Computed values

Crystal & Space group & Case & Functional & Remark & LTC at room temperature with a 20 nm boundary MFP [W m⁻¹ K⁻¹] & LTC at room temperature with a 100 nm boundary MFP [W m⁻¹ K⁻¹] & LTC at room temperature with a 1000 nm boundary MFP [W m⁻¹ K⁻¹] \\
\hline
wurtzite aluminium nitride & P6$_3$mc, no. 186 & interstitial Mo, direction-averaged, at a neutral defect density of 1e20 cm^-3 & PBEsol (partly with r2SCAN force constants) + T-matrix and Boltzmann transport & the same calculation in r2SCAN missed its lab check; from a small supercell, whose images affect the defect strongly & 23.6 & 44.1 & 70.9 \\